Relaxed structures from a DFT study of these cases:
- Sb in place of one Mo atom in the top plane of the Mo(100) surface
- Sb in place of one Mo atom 1.4 Å below the Mo(100) surface
- Sb in place of one Mo atom 3.0 Å below the Mo(100) surface
- Sb in place of one Mo atom 4.6 Å below the Mo(100) surface

They can include metastable forms, forms that only their symmetry keeps from distorting, and reference structures, such as a clean host or a free molecule. Many lattices were held, and may come from another functional. Learned potentials proposed many of the starting structures, and made any amorphous part.

A slab (55 Mo and 1 Sb atoms), relaxed in rev-vdW-DF2 with the first 16 atoms held:
56
Lattice="8.9059 0 0 0 8.9059 0 0 0 22.9" pbc="T T F"
Mo 2.227 0 5.5
Mo 6.679 0 5.5
Mo 0 2.227 5.5
Mo 4.453 2.227 5.5
Mo 2.227 4.453 5.5
Mo 6.679 4.453 5.5
Mo 0 6.679 5.5
Mo 4.453 6.679 5.5
Mo 0 0 7.074
Mo 4.453 0 7.074
Mo 2.227 2.227 7.074
Mo 6.679 2.227 7.074
Mo 0 4.453 7.074
Mo 4.453 4.453 7.074
Mo 2.227 6.679 7.074
Mo 6.679 6.679 7.074
Mo 2.227 -0.001 8.615
Mo 6.679 -0.001 8.615
Mo 0 2.226 8.615
Mo 4.453 2.226 8.621
Mo 2.227 4.454 8.615
Mo 6.679 4.454 8.615
Mo 0 6.679 8.621
Mo 4.453 6.679 8.642
Mo 2.229 2.227 10.213
Mo 6.677 2.227 10.213
Mo 0 4.455 10.213
Mo 4.453 4.463 10.22
Mo 2.236 6.679 10.22
Mo 6.67 6.679 10.22
Mo 0 8.904 10.213
Mo 4.453 8.896 10.22
Mo 4.453 2.227 11.743
Mo 0 6.679 11.743
Mo 2.224 0.002 11.755
Mo 6.682 0.002 11.755
Mo 0 2.227 11.757
Mo 2.224 4.451 11.755
Mo 6.682 4.451 11.755
Mo 4.453 6.679 11.815
Mo 0 0.007 13.391
Mo 4.453 0.038 13.367
Mo 2.22 2.227 13.391
Mo 6.686 2.227 13.392
Mo 0 4.446 13.391
Mo 4.453 4.415 13.367
Mo 2.189 6.679 13.367
Mo 6.717 6.679 13.367
Mo 2.207 0.019 14.763
Mo 6.697 0.018 14.763
Mo 0.001 2.226 14.76
Mo 4.454 2.226 14.756
Mo 2.208 4.434 14.763
Mo 6.696 4.437 14.763
Mo 0.002 6.68 14.756
Sb 4.453 6.68 15.22

A slab (55 Mo and 1 Sb atoms), relaxed in rev-vdW-DF2 with the first 16 atoms held:
56
Lattice="8.9059 0 0 0 8.9059 0 0 0 22.9" pbc="T T F"
Mo 2.227 0 5.5
Mo 6.679 0 5.5
Mo 0 2.227 5.5
Mo 4.453 2.227 5.5
Mo 2.227 4.453 5.5
Mo 6.679 4.453 5.5
Mo 0 6.679 5.5
Mo 4.453 6.679 5.5
Mo 0 0 7.074
Mo 4.453 0 7.074
Mo 2.227 2.227 7.074
Mo 6.679 2.227 7.074
Mo 0 4.453 7.074
Mo 4.453 4.453 7.074
Mo 2.227 6.679 7.074
Mo 6.679 6.679 7.074
Mo 2.226 0.004 8.623
Mo 6.679 0.003 8.63
Mo 0.004 2.226 8.623
Mo 4.449 2.227 8.623
Mo 2.226 4.449 8.623
Mo 6.679 4.45 8.629
Mo 0.002 6.679 8.629
Mo 4.45 6.68 8.63
Mo 0.004 0.004 10.209
Mo 4.449 0.004 10.207
Mo 2.227 2.227 10.222
Mo 6.68 2.226 10.191
Mo 0.005 4.449 10.21
Mo 4.449 4.448 10.209
Mo 2.226 6.679 10.191
Mo 6.679 6.68 10.186
Mo 2.228 0.021 11.78
Mo 0.022 2.226 11.782
Mo 4.433 2.228 11.78
Mo 2.225 4.432 11.783
Mo 6.679 4.493 11.777
Mo 4.491 6.679 11.78
Mo 8.866 6.678 11.776
Mo 6.68 8.868 11.78
Mo 6.679 2.23 13.192
Mo 2.224 6.68 13.192
Mo 0.02 0.017 13.398
Mo 4.432 0.021 13.396
Mo 0.016 4.436 13.404
Mo 4.434 4.433 13.4
Mo 6.68 6.678 13.382
Sb 2.224 2.232 13.956
Mo 6.686 0.102 14.831
Mo 6.678 4.369 14.817
Mo 0.079 6.677 14.818
Mo 4.355 6.683 14.828
Mo 4.962 2.212 14.937
Mo 8.393 2.211 14.941
Mo 2.238 4.969 14.94
Mo 2.238 8.399 14.934

A slab (55 Mo and 1 Sb atoms), relaxed in rev-vdW-DF2 with the first 16 atoms held:
56
Lattice="8.9059 0 0 0 8.9059 0 0 0 22.9" pbc="T T F"
Mo 2.227 0 5.5
Mo 6.679 0 5.5
Mo 0 2.227 5.5
Mo 4.453 2.227 5.5
Mo 2.227 4.453 5.5
Mo 6.679 4.453 5.5
Mo 0 6.679 5.5
Mo 4.453 6.679 5.5
Mo 0 0 7.074
Mo 4.453 0 7.074
Mo 2.227 2.227 7.074
Mo 6.679 2.227 7.074
Mo 0 4.453 7.074
Mo 4.453 4.453 7.074
Mo 2.227 6.679 7.074
Mo 6.679 6.679 7.074
Mo 2.23 0 8.631
Mo 6.682 0 8.634
Mo 0.004 2.221 8.625
Mo 4.446 2.221 8.623
Mo 2.227 4.453 8.636
Mo 6.679 4.453 8.626
Mo 0.004 6.685 8.625
Mo 4.447 6.685 8.624
Mo 0.014 0 10.218
Mo 4.438 0 10.219
Mo 2.228 2.214 10.22
Mo 6.678 2.17 10.183
Mo 0.056 4.453 10.183
Mo 4.395 4.453 10.179
Mo 2.228 6.691 10.22
Mo 6.678 6.737 10.183
Mo 2.223 0.001 11.796
Mo 6.686 0 11.792
Mo 0.006 2.219 11.788
Mo 4.441 2.217 11.798
Mo 2.235 4.453 11.799
Sb 6.68 4.454 11.755
Mo 0.006 6.687 11.788
Mo 4.44 6.69 11.798
Mo 0.011 0.001 13.411
Mo 4.47 0.001 13.394
Mo 2.206 2.222 13.401
Mo 6.676 2.186 13.425
Mo 0.061 4.453 13.423
Mo 4.423 4.453 13.43
Mo 2.206 6.685 13.4
Mo 6.677 6.721 13.426
Mo 2.436 0.001 14.841
Mo 6.824 0.001 14.847
Mo 4.236 2.202 14.841
Mo 8.767 2.208 14.821
Mo 6.855 4.453 14.8
Mo 4.235 6.708 14.841
Mo 8.769 6.698 14.82
Mo 2.401 4.455 14.863

A slab (55 Mo and 1 Sb atoms), relaxed in rev-vdW-DF2 with the first 16 atoms held:
56
Lattice="8.9059 0 0 0 8.9059 0 0 0 22.9" pbc="T T F"
Mo 2.227 0 5.5
Mo 6.679 0 5.5
Mo 0 2.227 5.5
Mo 4.453 2.227 5.5
Mo 2.227 4.453 5.5
Mo 6.679 4.453 5.5
Mo 0 6.679 5.5
Mo 4.453 6.679 5.5
Mo 0 0 7.074
Mo 4.453 0 7.074
Mo 2.227 2.227 7.074
Mo 6.679 2.227 7.074
Mo 0 4.453 7.074
Mo 4.453 4.453 7.074
Mo 2.227 6.679 7.074
Mo 6.679 6.679 7.074
Mo 2.277 0 8.606
Mo 6.632 0 8.606
Mo 4.451 2.236 8.633
Mo 8.903 2.275 8.605
Mo 2.236 4.453 8.633
Mo 6.672 4.453 8.632
Mo 8.903 6.631 8.605
Mo 4.451 6.669 8.632
Sb 0.001 0 10.237
Mo 4.458 0 10.226
Mo 2.229 2.231 10.221
Mo 6.667 2.234 10.224
Mo 4.452 4.453 10.226
Mo 8.903 4.453 10.229
Mo 2.229 6.675 10.22
Mo 6.667 6.672 10.223
Mo 2.298 0 11.833
Mo 6.637 0 11.843
Mo 4.446 2.235 11.801
Mo 8.899 2.292 11.839
Mo 2.24 4.453 11.795
Mo 6.671 4.453 11.807
Mo 8.899 6.614 11.838
Mo 4.446 6.671 11.8
Mo 0.02 0 13.374
Mo 4.467 0 13.4
Mo 2.207 2.233 13.404
Mo 6.636 2.237 13.403
Mo 0.037 4.453 13.41
Mo 4.465 4.453 13.396
Mo 2.208 6.674 13.403
Mo 6.636 6.669 13.402
Mo 2.418 0.002 14.842
Mo 4.238 2.204 14.835
Mo 8.658 2.203 14.85
Mo 2.428 4.454 14.829
Mo 6.914 4.454 14.847
Mo 4.24 6.7 14.834
Mo 8.659 6.702 14.849
Mo 6.959 0 14.855
